According to r2SCAN meta-GGA, SrAl₂Cm₂O₇ in I4/mmm has a mean Bader atomic volume of strontium of 14.7 Å³, a mean Bader atomic volume of aluminum of 3.1 Å³, a Bader basin volume averaged over Cm sites of 16.3 Å³ and a mean Bader atomic volume of oxygen of 12.2 Å³.

At the r2SCAN+rVV10 shifted to the HSE06 gap level, TlCdTeCl in P3m1 shows a theoretical absorption onset relative to the band gap of 0.07 eV, a direct absorption edge (α = 10 μm⁻¹) of 3.16 eV, a direct absorption coefficient at 589 nm of 0.00 per μm and an ideal solar conversion efficiency of a 0.5 micron thick PV cell without phonon-assisted absorption of 11.6 %.